Computed values

LaRhSb (I4$_{1}$md, No. 109); r2SCAN+rVV10; mean Bader charge (La) 1.58 e; mean Bader charge (Rh) -1.00 e; mean Bader charge (Sb) -0.59 e
TlPaF$_{6}$ (R$\bar{3}$m, No. 166); r2SCAN meta-GGA; mean Bader charge (Tl) 0.94 e; mean Bader charge (Pa) 3.26 e; mean Bader charge (F) -0.70 e
PdClF$_{3}$ (P1, No. 1); r2SCAN+rVV10; mean Bader charge (Pd) 1.62 e; mean Bader charge (Cl) 0.05 e; mean Bader charge (F) -0.56 e
YRh$_{2}$P$_{2}$ (P4/nmm, No. 129); r2SCAN meta-GGA; mean Bader charge (Y) 1.78 e; mean Bader charge (Rh) -0.46 e; mean Bader charge (P) -0.43 e
Cs$_{2}$HgZrSe$_{4}$ (Fddd, No. 70); r2SCAN+rVV10; mean Bader charge (Cs) 0.81 e; mean Bader charge (Hg) 0.25 e; mean Bader charge (Zr) 1.87 e; mean Bader charge (Se) -0.94 e
K2MgF4 (I4/mmm); r2SCAN meta-GGA; mean Bader charge (K) 0.89 e; mean Bader charge (Mg) 1.79 e; mean Bader charge (F) -0.89 e
TiFeSb (F-43m); r2SCAN meta-GGA; mean Bader charge (Ti) 1.26 e; mean Bader charge (Fe) -0.57 e; mean Bader charge (Sb) -0.69 e
BaRuRhP$_{2}$ (I$\bar{4}$m2, No. 119); r2SCAN meta-GGA; mean Bader charge (Ba) 1.34 e; mean Bader charge (Ru) -0.04 e; mean Bader charge (Rh) -0.25 e; mean Bader charge (P) -0.53 e
CsMgMn$_{2}$I$_{8}$ (R$\bar{3}$, No. 148); r2SCAN+U+rVV10; mean Bader charge (Cs) 0.85 e; mean Bader charge (Mg) 1.68 e; mean Bader charge (Mn) 1.16 e; mean Bader charge (I) -0.61 e
V$_{4}$Ru$_{5}$Zn (P4/mmm, No. 123); r2SCAN meta-GGA; mean Bader charge (V) 1.15 e; mean Bader charge (Ru) -0.97 e; mean Bader charge (Zn) 0.25 e
NdCo5P3 (Pnma); r2SCAN meta-GGA; mean Bader charge (Nd) 1.53 e; mean Bader charge (Co) 0.12 e; mean Bader charge (P) -0.72 e
La$_{3}$Co$_{2}$Ge$_{4}$ (C2/m, No. 12); r2SCAN meta-GGA; mean Bader charge (La) 1.51 e; mean Bader charge (Co) -0.46 e; mean Bader charge (Ge) -0.90 e
Tl2Y4Cu4S9 (C2/m); r2SCAN meta-GGA; mean Bader charge (Tl) 0.66 e; mean Bader charge (Y) 2.00 e; mean Bader charge (Cu) 0.46 e; mean Bader charge (S) -1.24 e
La$_{3}$Cu$_{2}$Zn$_{3}$ (Cmcm, No. 63); r2SCAN meta-GGA; mean Bader charge (La) 1.20 e; mean Bader charge (Cu) -0.77 e; mean Bader charge (Zn) -0.69 e
ThCr2Si2-type PrNi$_{2}$As$_{2}$; r2SCAN meta-GGA; mean Bader charge (Pr) 1.57 e; mean Bader charge (Ni) -0.08 e; mean Bader charge (As) -0.70 e
Mn$_{2}$P (Pnma, No. 62); r2SCAN meta-GGA; mean Bader charge (Mn) 0.58 e; mean Bader charge (P) -1.17 e
Ni2PdSe4 (Fd-3m); r2SCAN meta-GGA; mean Bader charge (Ni) 0.50 e; mean Bader charge (Pd) 0.11 e; mean Bader charge (Se) -0.28 e
Ca$_{2}$ZnF$_{6}$ (P2$_{1}$/c, No. 14); r2SCAN meta-GGA; mean Bader charge (Ca) 1.70 e; mean Bader charge (Zn) 1.48 e; mean Bader charge (F) -0.81 e
ZnPdBr$_{6}$ (C2/m, No. 12); r2SCAN+rVV10; mean Bader charge (Zn) 1.08 e; mean Bader charge (Pd) 0.69 e; mean Bader charge (Br) -0.30 e
Sr$_{8}$InBi$_{5}$ (I$\bar{4}$, No. 82); r2SCAN+rVV10; mean Bader charge (Sr) 1.34 e; mean Bader charge (In) -1.18 e; mean Bader charge (Bi) -1.92 e
Zr$_{6}$O (P$\bar{3}$1c, No. 163); r2SCAN meta-GGA; mean Bader charge (Zr) 0.25 e; mean Bader charge (O) -1.50 e
CsRbGeO3 (C2/m); r2SCAN meta-GGA; mean Bader charge (Cs) 0.86 e; mean Bader charge (Rb) 0.86 e; mean Bader charge (Ge) 2.31 e; mean Bader charge (O) -1.34 e
Sc$_{4}$MgIn$_{5}$ (P4/mmm, No. 123); r2SCAN meta-GGA; mean Bader charge (Sc) 1.24 e; mean Bader charge (Mg) 1.49 e; mean Bader charge (In) -1.29 e
CrPN$_{3}$ (Amm2, No. 38); r2SCAN meta-GGA; mean Bader charge (Cr) 1.80 e; mean Bader charge (P) 3.60 e; mean Bader charge (N) -1.80 e
Ba$_{2}$PtCu (P2$_{1}$/m, No. 11); r2SCAN meta-GGA; mean Bader charge (Ba) 1.13 e; mean Bader charge (Pt) -1.57 e; mean Bader charge (Cu) -0.69 e
PdSe2 (Cmce); r2SCAN+rVV10; mean Bader charge (Pd) 0.30 e; mean Bader charge (Se) -0.15 e
C11H13BrN2O (P21); r2SCAN+rVV10; mean Bader charge (C) 0.21 e; mean Bader charge (H) 0.12 e; mean Bader charge (O) -1.27 e; mean Bader charge (N) -1.20 e; mean Bader charge (Br) -0.10 e
NaTaS2 (P63/mmc); r2SCAN meta-GGA; mean Bader charge (Na) 0.84 e; mean Bader charge (Ta) 1.62 e; mean Bader charge (S) -1.23 e
RbCdRhCl$_{6}$ (P312, No. 149); r2SCAN+rVV10; mean Bader charge (Rb) 0.89 e; mean Bader charge (Cd) 1.21 e; mean Bader charge (Rh) 1.04 e; mean Bader charge (Cl) -0.52 e
Cs$_{2}$CaVCl$_{6}$ (Fm$\bar{3}$m, No. 225); r2SCAN+U+rVV10; mean Bader charge (Cs) 0.87 e; mean Bader charge (Ca) 1.59 e; mean Bader charge (V) 1.47 e; mean Bader charge (Cl) -0.80 e
Pb$_{2}$MnSnBr$_{8}$ (P2/m, No. 10); r2SCAN+U+rVV10; mean Bader charge (Pb) 1.21 e; mean Bader charge (Mn) 1.37 e; mean Bader charge (Sn) 1.23 e; mean Bader charge (Br) -0.63 e
KIn$_{2}$F$_{7}$ (Immm, No. 71); r2SCAN meta-GGA; mean Bader charge (K) 0.92 e; mean Bader charge (In) 2.23 e; mean Bader charge (F) -0.77 e